HgBaSb₂ (space group P4/nmm) by TM (remark: doubtful: it includes the strain energy of another functional's geometry) → E_f -0.58 eV atom⁻¹